InGaZnO<sub>4</sub> (amorphous, quench rate = 270 K/ps), In atom (neighbours O at 2.12, 2.14, 2.16, 2.17 and 2.17 Å; nearest metal In at 3.02 Å), undefected host, quenched structure no. 2 | r2SCAN ΔSCF (remark: not checked against measurements; a learned potential made the glass) | core-level In 3d binding-energy shift (relative to its element's mean in the defect-free film) 0.23 eV